DFT results

- IrRh₃ (Pm3̄m), Au_Rh center, sublattice concentration 1/24: HSE06 substitution energy 1.06 eV
- BaMg₂AgSi (I4mm): vdW-DF2 density of states within about 0.2 eV of the Fermi energy 0.448 states/eV per atom
- Pd3Au2In2 (R-3m): r²SCAN+SOC density of states within about 0.4 eV of the Fermi energy 0.332 states/eV per atom
- β-tin(IV) nitride (P6₃/m): PBEsol+D3 (remark: doubtful: it includes the strain energy of another functional's geometry) formation energy 0.16 eV/atom